Calculated properties

phonons at Γ and the response to a field (r²SCAN+rVV10) run on Sb3AsS6 (space group Pmc2_1, #26), temperature: 300, carriers: electrons, doping: 19 finished: relative permittivity εr (static, AMSET input) = 79.3, polar phonon effective energy ħω_eff = 24 meV